{"formula": "β-Si3N4(0001) with surface densities of 6.0 nm⁻² for NH2 and 6.0 nm⁻² for NH", "case": "band of the Si-N stretch of NH2 bonded to Si (mixed with the motion of the slab's own bonds; one mode per cell) at the reacting site before the step N-H* + B2H6 → N-B2H5* + H2, slab model with a cell area of 1.5 nm²", "xc": "r2SCAN+rVV10", "remark": "not checked against measurements", "integrated IR absorption intensity per cell, polarised along the surface normal [km/mol]": 21}
{"formula": "Hf diffusion along the Cu(111)/Ti-terminated TiN(111) coincidence interface", "case": "4:3 surface unit cells, twist angle 30°, in-plane strain in TiN of -2.4% and -2.4%", "xc": "DFT (r2SCAN)", "remark": "this method missed its lab check; an idealized interface; may depend on the cell's width", "change in diffusion activation energy from bulk to boundary (direction of lowest activation energy) [eV]": -0.47, "E_a,gb(min) − E_a,bulk + ΔE_seg [eV]": -0.52}
{"formula": "surface reaction HfHNF_ads → HfHN_ads + F_ads on HfN(100), Hf/N termination", "xc": "RPBE//rev-vdW-DF2", "remark": "this method puts whole depositions too far uphill", "reaction energy for separately adsorbed reactants and products [eV]": 0.34}
{"formula": "aqueous Ta-O scission with H3PO4 as the etching species (TaO(OH)2-OTaO(OH)2 cluster for Ta2O5)", "case": "no further explicit waters, etchant at 1 mol/L, a path on which the metal first binds the new group", "xc": "r2SCAN-D4/SMD//B3LYP-D4", "remark": "this method missed its lab check; includes the metal's uptake of water; the metal may hold too few waters; forms with a further bridge, which can be much lower, were left out", "Gibbs free energy of association of the separated reactants into the reactant complex at 25 °C [kJ/mol]": -23.4, "Gibbs free energy of the first transition state (Ta-O bond formation) relative to the separated reactants at 25 °C [kJ/mol]": -19.3, "relative free energy ΔG of IM1 at 25 °C (bond still intact, new ligand other than water at the metal centre, separated reactants taken as zero) [kJ/mol]": -60.2, "free energy of the second transition state (formation of the Ta–O bond) relative to the isolated reactants at 25 °C [kJ/mol]": -46.8, "ΔG of the second intermediate vs. separated reactants (bond intact, new ligand other than H2O on the metal, 25 °C) [kJ/mol]": -82.0, "TS3 free energy vs. free reactants (Ta-O bond rupture, 25 °C) [kJ/mol]": -20.5}
{"formula": "TiF4 adsorbed on the Si-terminated (111) face of C54-type TiSi2 after preadsorption of 5.9 I atoms per nm²", "case": "periodic surface cell of 1.36 square nanometres", "xc": "optB88-vdW//rev-vdW-DF2", "remark": "the same calculation in rev-vdW-DF2 missed its lab check on clean surfaces; the layer has a lower arrangement that the search missed", "E_ad (negative = bound) [eV]": -0.41, "change in adsorption energy relative to the clean surface (positive = weaker binding) [eV]": -0.10}
{"formula": "amorphous In-Zn oxide (In:Zn = 2:1)", "case": "O vacancy (charge +2)", "xc": "DFT (r2SCAN)", "remark": "not checked against measurements; a learned potential made the glass; with the core hole its sign may differ; some sites aren't minima in HSE06; some sites include a lasting rearrangement of the glass", "scatter (1σ) of the initial-state O 1s binding-energy shift among 35 sites, each averaged over the O within 4 Å of the defect, relative to the same atoms without it [eV]": 0.14}
{"formula": "anatase TiO2", "sg": "I41/amd", "case": "Cu on Ti's site, net spin 5 μB at charge +2 and 4 μB at charge +1", "xc": "HSE06 + one-dimensional multiphonon theory", "remark": "the same atoms are lower as another defect; the host also self-traps holes; from an extrapolated curve; such values missed their lab check badly, and real capture can be far faster", "hole capture cross-section σ_p at room temperature via direct multiphonon emission, defect charge q = +1 before capture [cm²]": 6.7e-16, "hole capture cross-section σ_p at 150 K via direct multiphonon emission, defect charge q = +1 before capture [cm²]": 4.1e-16, "hole capture cross-section σ_p at 450 K via direct multiphonon emission, defect charge q = +1 before capture [cm²]": 7.9e-16, "hole capture coefficient C_p at room temperature by direct multiphonon capture, initial charge state +1 [cm³/s]": 6.4e-09, "E_a of the hole-capture cross-section σ_p(T) around 300 K (initial charge state q = +1) [eV]": 0.01}
{"formula": "β-Ga2O3", "case": "Se_O defect, at the O site with 3 Ga neighbors (average distance 1.91 Å), spin moment 1 μB in the +3 charge state and 0 μB in the +2 charge state", "xc": "HISS", "remark": "one charge is never the lowest (negative U); such values missed their lab check", "structural relaxation energy of the q = +3 state from the atomic positions of the q = +2 state [eV]": 1.15, "Huang–Rhys factor S for relaxation in charge state +3 from the geometry of charge state +2": 38, "effective phonon energy ħΩ in charge state +3, along the +3/+2 configuration coordinate [meV]": 25, "structural relaxation energy of the q = +2 state from the atomic positions of the q = +3 state [eV]": 1.32, "Huang–Rhys factor S for relaxation in charge state +2 from the geometry of charge state +3": 40, "effective phonon energy ħΩ in charge state +2, along the +3/+2 configuration coordinate [meV]": 28}